DFT results

As$_2$F$_{12}$Mn, isolated sheet | r²SCAN | largest spin moment on one atom 4.620 μB
wolframite-type FeO$_4$V(001) surface, 4.8 Å thick layer | PBEsol+U (remark: not the ground state) | largest spin moment on one atom 4.141 μB
La2ZnRhO6 (P21/c) | HSE | largest spin moment on one atom 0.633 μB
Mn$_2$O$_8$Sn$_3$ (C2/m, #12) | N12 | largest spin moment on one atom 4.431 μB